Within DFT-r2SCAN, LaAlSeS in Pm, no. 6 is found to have a highest zone-center phonon frequency of the computed cell of 341.3 cm-1 and a formation energy referenced to the Pm phases of LaAlSe2 and LaAlS2 of 29.12 meV/atom.